According to r2SCAN ΔSCF on r2SCAN+rVV10 geometries, a surface Hf atom (bonded to 5 O, and to O of the adsorbate; 1.5 Å below the adsorbate-free surface's top heavy atom) beside intact adsorbed butanal on hydroxylated (-111) face of monoclinic-phase HfO2 bearing 2.3 terminal and 2.3 bridging OH groups per square nanometer (areal coverage of 0.76 per square nanometer) (remark: its lab check passed, but had no case like this; a bond of the surface opens; less sure for a transition metal in a compound) has a core-level Hf 4f7/2 binding-energy shift (relative to the substrate's own line) of -0.14 eV, an initial-state part of the Hf 4f7/2 shift (relative to the substrate's own line) of -0.34 eV and a final-state (screening) part of the Hf 4f7/2 shift (relative to the substrate's own line) of 0.20 eV.